Relaxed structures from a DFT study of Ag on Hf's site at the I2 stacking fault on (0001) in Hf (P63/mmc)

They can include metastable forms and reference structures, such as a clean host or a free molecule. Learned potentials proposed many of the starting structures, and made any amorphous part.

A guest at one site (AgHf119), relaxed in r2SCAN:
120
Lattice="9.5955 -5.54 0 0 11.08 0 -1.5993 -0.9233 25.3368" pbc="T T T"
Hf 6.396 -3.692 2.473
Hf 1.596 -0.92 2.473
Hf 4.799 -0.922 2.482
Hf 7.997 -0.924 2.482
Hf 0.001 1.842 2.473
Hf 3.2 1.848 2.473
Hf 6.399 1.847 2.481
Hf 1.601 4.617 2.482
Hf 4.799 4.618 2.481
Hf 8.001 4.619 2.474
Hf 0.001 7.386 2.473
Hf 3.198 7.387 2.482
Hf 4.794 -2.769 4.995
Hf 8 -2.771 5
Hf 3.194 -0.003 5.001
Hf 6.397 -0.001 5.008
Hf 1.595 2.768 5.001
Hf 4.8 2.771 4.996
Hf 7.995 2.775 5
Hf -0.001 5.536 4.995
Hf 3.198 5.54 5.008
Hf 6.401 5.536 5
Hf 1.6 8.314 5
Hf -0.001 -0.001 5.054
Hf 6.378 -3.682 7.509
Hf 1.58 -0.912 7.521
Hf 4.787 -0.92 7.542
Hf 7.999 -0.935 7.543
Hf 0 1.824 7.521
Hf 3.219 1.859 7.508
Hf 6.406 1.855 7.542
Hf 1.597 4.606 7.542
Hf 4.81 4.62 7.542
Hf 8.016 4.628 7.522
Hf 0 7.364 7.509
Hf 3.19 7.395 7.543
Hf 4.799 -2.771 10.079
Hf 7.984 -2.759 10.065
Ag 0 0 10.119
Hf 3.211 0.003 10.066
Hf 6.396 0 10.074
Hf 1.608 2.78 10.066
Hf 4.795 2.768 10.08
Hf 7.992 2.756 10.065
Hf -0.001 5.542 10.079
Hf 3.198 5.54 10.074
Hf 6.383 5.543 10.065
Hf 1.603 8.294 10.065
Hf 6.422 -1.86 12.626
Hf 4.773 0.909 12.626
Hf 7.998 0.953 12.626
Hf 3.174 3.679 12.626
Hf 4.824 6.449 12.626
Hf 1.6 6.492 12.626
Hf 7.985 -4.609 12.653
Hf 3.231 -1.864 12.655
Hf 1.614 0.932 12.652
Hf 0.001 3.73 12.655
Hf 6.366 3.675 12.656
Hf 0 9.22 12.653
Hf 1.596 -0.921 15.15
Hf 0 1.843 15.15
Hf 7.998 4.618 15.149
Hf 6.404 -3.698 15.166
Hf 4.802 -0.924 15.184
Hf 7.993 -0.92 15.184
Hf 3.189 1.841 15.166
Hf 6.394 1.842 15.183
Hf 1.601 4.621 15.184
Hf 4.792 4.616 15.183
Hf 0 7.395 15.166
Hf 3.2 7.382 15.184
Hf 8 -4.618 17.718
Hf 3.196 -1.844 17.715
Hf 6.396 -1.846 17.713
Hf 1.598 0.922 17.716
Hf 4.8 0.925 17.713
Hf 7.998 0.923 17.713
Hf 0.001 3.69 17.715
Hf 3.201 3.694 17.713
Hf 6.402 3.696 17.716
Hf 1.599 6.462 17.713
Hf 4.798 6.465 17.713
Hf 0.001 9.237 17.718
Hf 6.396 -3.694 20.232
Hf 1.598 -0.923 20.232
Hf 4.797 -0.924 20.234
Hf 7.995 -0.925 20.232
Hf 0 1.846 20.232
Hf 3.197 1.846 20.231
Hf 6.396 1.847 20.233
Hf 1.598 4.617 20.234
Hf 4.797 4.616 20.233
Hf 7.996 4.616 20.231
Hf -0.001 7.386 20.232
Hf 3.196 7.387 20.232
Hf 7.996 -4.616 22.764
Hf 3.2 -1.846 22.765
Hf 6.397 -1.846 22.764
Hf 1.6 0.924 22.763
Hf 4.799 0.923 22.764
Hf 7.997 0.924 22.762
Hf 0.001 3.694 22.765
Hf 3.199 3.694 22.764
Hf 6.398 3.694 22.765
Hf 1.6 6.463 22.764
Hf 4.798 6.464 22.762
Hf 0.001 9.233 22.764
Hf 6.395 -3.694 25.287
Hf 1.599 -0.923 25.287
Hf 4.798 -0.924 25.289
Hf 7.995 -0.925 25.284
Hf 0 1.846 25.287
Hf 3.199 1.847 25.284
Hf 6.396 1.846 25.287
Hf 1.599 4.617 25.289
Hf 4.797 4.616 25.287
Hf 7.996 4.616 25.29
Hf -0.001 7.385 25.287
Hf 3.197 7.386 25.284

A guest at one site (AgHf119), relaxed in r2SCAN:
120
Lattice="9.5955 -5.54 0 0 11.08 0 -1.5993 -0.9233 25.3368" pbc="T T T"
Hf 6.399 -3.692 2.486
Hf 1.608 -0.918 2.482
Hf 4.791 -0.918 2.481
Hf 8.001 -0.924 2.48
Hf 3.199 1.847 2.55
Hf 0.009 1.852 2.482
Hf 6.391 1.852 2.481
Hf 1.6 4.608 2.481
Hf 4.8 4.609 2.481
Hf 7.995 4.616 2.48
Hf 0.002 7.388 2.486
Hf 3.2 7.391 2.48
Hf 4.803 -2.756 4.997
Hf 8.006 -2.783 4.998
Hf -0.023 -0.013 4.978
Hf 3.197 0.013 5.02
Hf 6.418 -0.013 4.978
Hf 1.61 2.762 5.02
Hf 4.785 2.763 5.02
Hf 7.985 2.757 4.998
Hf 0.015 5.537 4.997
Hf 6.38 5.537 4.998
Hf 3.198 5.565 4.978
Hf 1.593 8.325 4.998
Hf 6.398 -3.693 7.535
Hf 1.555 -0.897 7.524
Hf 4.844 -0.898 7.524
Hf 8.034 -0.944 7.535
Hf 0.001 1.795 7.524
Hf 6.397 1.794 7.524
Hf 1.644 4.644 7.524
Hf 4.753 4.643 7.524
Hf 7.96 4.596 7.534
Hf 0.001 7.387 7.535
Hf 3.199 7.43 7.535
Ag 3.199 1.847 7.571
Hf 3.198 -0.017 10.048
Hf 1.584 2.778 10.048
Hf 4.812 2.778 10.049
Hf 8.01 -2.789 10.074
Hf 4.806 -2.748 10.075
Hf -0.037 -0.022 10.081
Hf 6.433 -0.022 10.082
Hf 7.979 2.75 10.074
Hf 0.023 5.536 10.075
Hf 6.372 5.535 10.074
Hf 3.197 5.582 10.082
Hf 1.589 8.332 10.074
Hf 7.992 -4.614 12.644
Hf 6.397 -1.851 12.646
Hf 3.198 -1.829 12.61
Hf 1.605 0.927 12.598
Hf 4.792 0.926 12.598
Hf 8 0.926 12.645
Hf 0.016 3.684 12.61
Hf 3.198 3.687 12.598
Hf 6.381 3.684 12.611
Hf 1.596 6.465 12.646
Hf 4.802 6.465 12.645
Hf 0 9.229 12.644
Hf 6.396 -3.694 15.19
Hf 1.599 -0.921 15.174
Hf 4.795 -0.921 15.174
Hf 8.002 -0.927 15.182
Hf 0.002 1.846 15.174
Hf 3.198 1.846 15.158
Hf 6.393 1.846 15.174
Hf 1.6 4.613 15.174
Hf 4.795 4.613 15.174
Hf 7.989 4.612 15.182
Hf -0.001 7.386 15.19
Hf 3.198 7.393 15.182
Hf 7.999 -4.617 17.715
Hf 3.199 -1.846 17.712
Hf 6.397 -1.844 17.716
Hf 1.602 0.925 17.709
Hf 4.797 0.925 17.709
Hf 7.995 0.923 17.717
Hf 0.001 3.693 17.712
Hf 3.2 3.692 17.709
Hf 6.398 3.694 17.712
Hf 1.602 6.462 17.716
Hf 4.797 6.462 17.717
Hf 0.002 9.236 17.715
Hf 6.397 -3.695 20.238
Hf 1.599 -0.923 20.234
Hf 4.797 -0.922 20.233
Hf 7.997 -0.924 20.238
Hf 0 1.846 20.234
Hf 3.198 1.847 20.233
Hf 6.395 1.845 20.235
Hf 1.6 4.615 20.233
Hf 4.795 4.616 20.235
Hf 7.996 4.616 20.236
Hf -0.001 7.387 20.238
Hf 3.198 7.387 20.238
Hf 7.999 -4.616 22.768
Hf 3.198 -1.845 22.768
Hf 6.398 -1.846 22.765
Hf 1.601 0.924 22.77
Hf 4.797 0.926 22.768
Hf 7.997 0.924 22.77
Hf 0.001 3.692 22.768
Hf 3.2 3.692 22.768
Hf 6.399 3.695 22.765
Hf 1.6 6.463 22.765
Hf 4.799 6.464 22.77
Hf 0.002 9.235 22.768
Hf 6.398 -3.693 25.288
Hf 1.599 -0.916 25.289
Hf 4.799 -0.925 25.285
Hf 7.996 -0.925 25.289
Hf 0.006 1.843 25.289
Hf 3.192 1.843 25.29
Hf 6.395 1.847 25.288
Hf 1.599 4.618 25.285
Hf 4.797 4.615 25.288
Hf 7.994 4.615 25.286
Hf 0 7.387 25.288
Hf 3.197 7.387 25.289

A guest at one site (AgHf119), relaxed in r2SCAN:
120
Lattice="9.5955 -5.54 0 0 11.08 0 -1.5993 -0.9233 25.3368" pbc="T T T"
Hf 6.398 -3.693 2.475
Hf 1.567 -0.889 2.475
Hf 4.832 -0.89 2.476
Hf 8.022 -0.937 2.474
Hf 0.013 1.802 2.475
Ag 3.199 1.847 2.474
Hf 6.385 1.801 2.476
Hf 1.645 4.629 2.476
Hf 4.752 4.629 2.476
Hf 7.972 4.603 2.474
Hf 0.001 7.387 2.475
Hf 3.2 7.415 2.474
Hf 4.802 -2.752 4.99
Hf 8.009 -2.784 4.99
Hf -0.018 -0.011 5.009
Hf 3.198 0.008 4.978
Hf 6.414 -0.011 5.01
Hf 1.606 2.765 4.978
Hf 4.789 2.765 4.977
Hf 7.981 2.755 4.99
Hf 0.018 5.534 4.99
Hf 6.377 5.534 4.99
Hf 3.197 5.56 5.01
Hf 1.594 8.328 4.99
Hf 6.398 -3.693 7.518
Hf 1.606 -0.919 7.524
Hf 4.792 -0.919 7.525
Hf 7.998 -0.923 7.525
Hf 3.199 1.847 7.45
Hf 0.008 1.85 7.524
Hf 6.392 1.85 7.524
Hf 1.6 4.609 7.525
Hf 4.798 4.61 7.524
Hf 7.995 4.616 7.524
Hf 0.001 7.387 7.518
Hf 3.199 7.388 7.525
Hf 4.799 -2.773 10.068
Hf 7.993 -2.769 10.068
Hf -0.004 -0.002 10.073
Hf 3.198 0.003 10.068
Hf 6.402 -0.003 10.073
Hf 1.601 2.768 10.068
Hf 4.796 2.769 10.068
Hf 7.999 2.77 10.068
Hf -0.002 5.542 10.068
Hf 3.198 5.545 10.073
Hf 6.399 5.542 10.068
Hf 1.598 8.306 10.068
Hf 7.997 -4.616 12.636
Hf 3.198 -1.844 12.634
Hf 6.397 -1.846 12.637
Hf 1.6 0.924 12.635
Hf 4.798 0.924 12.635
Hf 7.996 0.924 12.637
Hf 0.002 3.692 12.634
Hf 3.199 3.694 12.635
Hf 6.396 3.693 12.634
Hf 1.599 6.463 12.637
Hf 4.798 6.463 12.637
Hf 0.001 9.234 12.636
Hf 6.396 -3.695 15.184
Hf 1.599 -0.925 15.182
Hf 4.796 -0.924 15.181
Hf 7.996 -0.923 15.183
Hf -0.002 1.847 15.182
Hf 3.199 1.847 15.182
Hf 6.396 1.845 15.182
Hf 1.598 4.615 15.181
Hf 4.796 4.617 15.182
Hf 7.996 4.616 15.182
Hf -0.002 7.387 15.184
Hf 3.198 7.387 15.183
Hf 7.997 -4.616 17.722
Hf 3.199 -1.846 17.722
Hf 6.398 -1.846 17.718
Hf 1.601 0.924 17.723
Hf 4.799 0.925 17.722
Hf 7.997 0.924 17.723
Hf 0 3.693 17.722
Hf 3.2 3.694 17.722
Hf 6.399 3.694 17.718
Hf 1.6 6.464 17.718
Hf 4.799 6.464 17.723
Hf 0.001 9.234 17.722
Hf 6.396 -3.692 20.241
Hf 1.599 -0.916 20.241
Hf 4.8 -0.926 20.237
Hf 7.993 -0.925 20.242
Hf 0.006 1.843 20.241
Hf 3.191 1.842 20.241
Hf 6.397 1.848 20.241
Hf 1.598 4.62 20.237
Hf 4.799 4.615 20.241
Hf 7.992 4.614 20.238
Hf 0.001 7.385 20.241
Hf 3.196 7.385 20.242
Hf 8.004 -4.612 22.767
Hf 3.192 -1.842 22.767
Hf 6.4 -1.848 22.771
Hf 1.599 0.923 22.839
Hf 4.792 0.928 22.767
Hf 7.998 0.924 22.775
Hf 0.001 3.685 22.767
Hf 3.2 3.686 22.767
Hf 6.396 3.693 22.771
Hf 1.6 6.467 22.771
Hf 4.799 6.464 22.775
Hf 0.008 9.238 22.767
Hf 3.205 -3.672 25.288
Hf 6.412 -3.711 25.289
Hf 1.598 -0.915 25.299
Hf 4.812 -0.933 25.268
Hf 0.006 1.841 25.299
Hf 3.19 1.842 25.298
Hf 6.381 1.829 25.289
Hf -1.578 4.611 25.288
Hf 1.598 4.634 25.268
Hf 4.774 4.611 25.289
Hf 7.98 4.607 25.268
Hf -0.007 7.408 25.289

A guest at one site (AgHf119), relaxed in r2SCAN:
120
Lattice="9.5955 -5.54 0 0 11.08 0 -1.5993 -0.9233 25.3368" pbc="T T T"
Hf 6.382 -3.683 2.49
Hf 1.594 -0.919 2.46
Hf 4.784 -0.907 2.471
Hf 7.991 -0.943 2.471
Hf 0.001 1.84 2.46
Hf 3.216 1.857 2.49
Hf 6.42 1.852 2.471
Hf 1.606 4.596 2.471
Hf 4.814 4.633 2.471
Hf 8.004 4.621 2.46
Hf 0.001 7.369 2.49
Hf 3.178 7.392 2.471
Hf 0 0 4.917
Hf 4.794 -2.769 4.987
Hf 8.002 -2.774 4.991
Hf 3.191 -0.004 4.99
Hf 6.396 -0.001 4.983
Hf 1.592 2.766 4.99
Hf 4.799 2.771 4.987
Hf 7.995 2.776 4.99
Hf -0.001 5.536 4.987
Hf 3.197 5.539 4.983
Hf 6.402 5.536 4.99
Hf 1.599 8.317 4.991
Hf 6.394 -3.69 7.528
Hf 1.595 -0.919 7.524
Hf 4.799 -0.925 7.525
Hf 7.999 -0.92 7.525
Hf 0.001 1.841 7.524
Hf 3.204 1.85 7.528
Hf 6.395 1.848 7.525
Hf 1.598 4.619 7.525
Hf 4.798 4.614 7.525
Hf 8.003 4.62 7.524
Hf 0.001 7.383 7.528
Hf 3.203 7.388 7.525
Hf 4.799 -2.771 10.073
Hf 7.996 -2.771 10.069
Hf -0.001 -0.001 10.064
Hf 3.198 0 10.069
Hf 6.396 -0.001 10.069
Hf 1.599 2.769 10.069
Hf 4.795 2.768 10.073
Hf 7.996 2.77 10.068
Hf 0 5.541 10.073
Hf 3.198 5.54 10.069
Hf 6.396 5.54 10.068
Hf 1.599 8.31 10.069
Hf 7.996 -4.617 12.638
Hf 3.2 -1.847 12.64
Hf 6.397 -1.846 12.639
Hf 1.599 0.923 12.637
Hf 4.798 0.922 12.639
Hf 7.996 0.923 12.637
Hf 0.001 3.694 12.64
Hf 3.198 3.694 12.639
Hf 6.397 3.693 12.639
Hf 1.6 6.463 12.639
Hf 4.798 6.463 12.637
Hf 0 9.233 12.638
Hf 6.397 -3.695 15.186
Hf 1.597 -0.924 15.186
Hf 4.797 -0.924 15.188
Hf 7.995 -0.923 15.183
Hf -0.002 1.845 15.186
Hf 3.197 1.846 15.183
Hf 6.395 1.846 15.186
Hf 1.598 4.616 15.188
Hf 4.796 4.615 15.186
Hf 7.995 4.616 15.189
Hf -0.002 7.388 15.186
Hf 3.198 7.385 15.183
Hf 7.997 -4.625 17.724
Hf 3.199 -1.848 17.723
Hf 6.4 -1.846 17.722
Hf 1.603 0.926 17.719
Hf 4.796 0.925 17.723
Hf 7.997 0.92 17.718
Hf -0.001 3.695 17.723
Hf 3.199 3.691 17.723
Hf 6.404 3.698 17.724
Hf 1.601 6.465 17.722
Hf 4.795 6.465 17.718
Hf -0.007 9.238 17.724
Hf 6.403 -3.698 20.238
Hf 1.591 -0.927 20.239
Hf 4.797 -0.924 20.247
Hf 7.995 -0.926 20.242
Hf -0.007 1.842 20.239
Hf 3.2 1.847 20.243
Hf 6.397 1.855 20.239
Hf 1.599 4.616 20.247
Hf 4.804 4.612 20.239
Hf -0.001 7.395 20.238
Hf 3.196 7.387 20.242
Hf 7.996 4.617 20.313
Hf 1.616 0.933 22.749
Hf 7.998 0.905 22.748
Hf 4.783 6.473 22.748
Hf 7.997 -4.625 22.781
Hf 6.391 -1.868 22.768
Hf 3.184 -1.83 22.769
Hf 4.821 0.929 22.769
Hf 0.007 3.673 22.769
Hf 3.215 3.71 22.769
Hf 6.406 3.699 22.781
Hf 1.578 6.469 22.768
Hf -0.008 9.238 22.781
Hf 6.365 -3.728 25.283
Hf 7.996 -0.951 25.283
Hf 1.584 -0.88 25.284
Hf 4.797 -0.924 25.284
Hf 0.031 1.812 25.284
Hf 6.443 1.837 25.284
Hf 3.222 1.86 25.283
Hf 1.599 4.616 25.284
Ag 7.997 4.617 25.29
Hf 4.812 4.661 25.284
Hf -0.046 7.376 25.283
Hf 3.174 7.4 25.283
